Simulation summary

Calculations on a Ga atom (bonded to 4 O at 1.81 to 1.92 Å) in amorphous In-Ga-Zn-O (In:Ga:Zn = 1:4:1) (quenched, defect-free, sample ID 6) with HSE06 on r²SCAN geometries (remark: such values missed their lab check; a learned potential made the glass; the sign means little, as η is near 1) yield a ⁷¹Ga C_Q of -17.9 MHz.
Calculations on a Ga atom (bonded to 4 O; 3.90 Å from the defect) at an O vacancy (charge +2; the missing O was bonded to 2 In and 1 Zn; nearest metals In at 2.4 Å, Zn at 2.5 Å, In at 2.6 Å, In at 3.3 Å and In at 3.6 Å) in amorphous In-Ga-Zn-O (In:Ga:Zn = 10:1:1) with HSE06 on r²SCAN geometries (remark: such values missed their lab check; a learned potential made the glass; the structure isn't a minimum in HSE06; includes a lasting rearrangement of the glass) yield a ⁷¹Ga C_Q of 20.8 MHz.
Calculations on a Ga atom (bonded to 5 O; 3.99 Å from the defect) at an O vacancy (charge 0; the missing O was bonded to 3 Ga; nearest metals Ga at 1.6 Å, Ga at 1.8 Å, Ga at 2.1 Å, Ga at 3.1 Å and Ga at 3.3 Å) in Ga2O3 with an amorphous structure with r2SCAN (remark: such values missed their lab check; a learned potential made the glass) yield a ⁷¹Ga C_Q of 29.2 MHz and a quadrupolar asymmetry parameter η_Q of 0.82.
Calculations on a Ga atom (bonded to 4 O; to 5 O without the defect; 1.87 Å from the defect) at an O vacancy (charge +2; the missing O was bonded to 3 Ga; nearest metals Ga at 1.9 Å, Ga at 2.2 Å, Ga at 2.8 Å, Ga at 3.0 Å and Ga at 3.3 Å) in amorphous In-Ga oxide (In:Ga = 1:5) with r2SCAN (remark: such values missed their lab check; a learned potential made the glass; includes a lasting rearrangement of the glass) yield a ⁷¹Ga C_Q of -26.6 MHz and a quadrupolar asymmetry parameter η_Q of 0.58.
With HSE06 on r²SCAN geometries, we obtain for a Ga atom (bonded to 4 O at 1.80 to 1.89 Å) in amorphous InGaZnO4 (cooled at 3 K/ps) (defect-free, quenched sample 6) (remark: such values missed their lab check; a learned potential made the glass) a ⁷¹Ga C_Q of 22.2 MHz.
Calculations on a Ga atom (bonded to 5 O; 3.66 Å from the defect) at an O vacancy holding one H (charge -1; as H on metal; the missing O was bonded to 3 Ga; nearest metals Ga at 1.5 Å, Ga at 1.5 Å, Ga at 1.8 Å, Ga at 3.3 Å and Ga at 3.5 Å) in amorphous Ga-Zn oxide (Ga:Zn = 5:1) with HSE06 on r²SCAN geometries (remark: such values missed their lab check; a learned potential made the glass; metals trap two of the electrons; the sign means little, as η is near 1) yield a ⁷¹Ga C_Q of 8.0 MHz.
Calculations on a Ga atom (bonded to 5 O; to 6 O without the defect; 3.97 Å from the defect) at an O vacancy (charge +2; the missing O was bonded to 3 In and 1 Ga; nearest metals In at 2.4 Å, In at 2.4 Å, In at 2.5 Å, Ga at 2.6 Å and Ga at 2.6 Å) in amorphous In-Ga-Zn-O (In:Ga:Zn = 2:3:1) with LAK on r²SCAN geometries (remark: such values missed their lab check; a learned potential made the glass; includes a lasting rearrangement of the glass) yield a ⁷¹Ga C_Q of 13.5 MHz.
Calculations on a Ga atom (bonded to 4 O; 2.90 Å from the defect) at an O vacancy holding one H (charge +1; as H on metal; the missing O was bonded to 1 Ga and 2 Zn; nearest metals Zn at 1.7 Å, Zn at 2.0 Å, Ga at 2.9 Å, Ga at 3.0 Å and Ga at 3.4 Å) in amorphous Ga-Zn oxide (Ga:Zn = 1:1) with LAK on r²SCAN geometries (remark: such values missed their lab check; a learned potential made the glass) yield a ⁷¹Ga C_Q of 33.7 MHz.
With r2SCAN, we obtain for a Ga atom (bonded to 4 O; 3.70 Å from the defect) at interstitial H (charge -1; as H on metal; nearest metals In at 1.9 Å, In at 2.3 Å, Ga at 3.0 Å, Ga at 3.1 Å and In at 3.2 Å) in indium gallium oxide (amorphous, 2 In per 1 Ga) (remark: such values missed their lab check; a learned potential made the glass; usually not the lowest form at this charge; the sign means little, as η is near 1) a ⁷¹Ga C_Q of -13.9 MHz and a quadrupolar asymmetry parameter η_Q of 0.95.
With HSE06 on r²SCAN geometries, we obtain for a Ga atom (bonded to 4 O at 1.87 to 1.92 Å) in indium gallium oxide (amorphous, 1 In per 2 Ga) (quenched, defect-free, sample ID 3) (remark: such values missed their lab check; a learned potential made the glass) a ⁷¹Ga C_Q of -13.0 MHz.
Calculations on a Ga atom (bonded to 4 O; 3.77 Å from the defect) at an O vacancy holding one H (charge +1; as H on metal; the missing O was bonded to 4 In; nearest metals In at 2.0 Å, In at 2.2 Å, In at 2.4 Å, In at 2.6 Å and In at 3.3 Å) in indium gallium oxide (amorphous, 3 In per 1 Ga) with LAK on r²SCAN geometries (remark: such values missed their lab check; a learned potential made the glass) yield a ⁷¹Ga C_Q of -26.9 MHz.
With HSE06 on r²SCAN geometries, we obtain for a Ga atom (bonded to 4 O; 3.10 Å from the defect) at an O vacancy (charge +2; the missing O was bonded to 2 In, 1 Ga and 1 Zn; nearest metals In at 2.5 Å, Zn at 2.5 Å, In at 2.6 Å, Ga at 3.1 Å and Ga at 3.1 Å) in amorphous In-Ga-Zn-O (In:Ga:Zn = 3:2:1) (remark: such values missed their lab check; a learned potential made the glass) a ⁷¹Ga C_Q of 14.6 MHz.
Calculations on a Ga atom (bonded to 5 O at 1.86 to 1.98 Å) in amorphous In-Ga-Zn-O (In:Ga:Zn = 1:2:1) (quenched, defect-free, sample ID 8) with HSE06 on r²SCAN geometries (remark: such values missed their lab check; a learned potential made the glass) yield a ⁷¹Ga C_Q of 12.0 MHz.
With r2SCAN, we obtain for a Ga atom (bonded to 4 O; 3.37 Å from the defect) at interstitial H (charge -1; as a hydroxyl; nearest metals Ga at 2.4 Å, Zn at 2.5 Å, Zn at 2.7 Å, Ga at 3.2 Å and Ga at 3.2 Å) in gallium zinc oxide (amorphous, 2 Ga per 1 Zn) (remark: such values missed their lab check; a learned potential made the glass; metals trap two of the electrons) a ⁷¹Ga C_Q of 9.8 MHz and a quadrupolar asymmetry parameter η_Q of 0.51.
With r2SCAN, we obtain for a Ga atom (bonded to 4 O; 3.73 Å from the defect) at an O vacancy (charge +2; the missing O was bonded to 1 In and 2 Ga; nearest metals In at 2.4 Å, Ga at 2.9 Å, In at 3.3 Å, Ga at 3.4 Å and Ga at 3.5 Å) in indium gallium oxide (amorphous, 1 In per 1 Ga) (remark: such values missed their lab check; a learned potential made the glass; includes a lasting rearrangement of the glass) a ⁷¹Ga C_Q of 8.6 MHz and a quadrupolar asymmetry parameter η_Q of 0.67.
With LAK on r²SCAN geometries, we obtain for a Ga atom (with a share of the trapped electrons; neighbours O at 1.82, 1.84 and 1.95 Å; nearest metal In at 2.60 Å; 1.47 Å from the defect) at an O vacancy with one H 3.2 Å away (charge -1; as H on metal; the missing O was bonded to 2 In, 1 Ga and 1 Zn; the metals nearest to the vacant site are Ga at 1.5 Å, In at 1.9 Å, In at 2.1 Å, Ga at 3.7 Å and In at 3.8 Å) in amorphous In-Ga-Zn oxide (In:Ga:Zn = 4:1:1) (remark: such values missed their lab check; a learned potential made the glass; it may ionize in a larger cell; metals trap two of the electrons, and in HSE06 such forms are almost never as stable as charge +1; includes a lasting rearrangement of the glass; the sign means little, as η is near 1) a ⁷¹Ga C_Q of 20.5 MHz and a quadrupolar asymmetry parameter η_Q of 0.88.